Simulation summary

We ran GGA-PBEsol on orthorhombic TaVP2 [Imm2, No. 44] and found that its lowest optical phonon at the zone centre (negative if imaginary) is 179.5 cm⁻¹.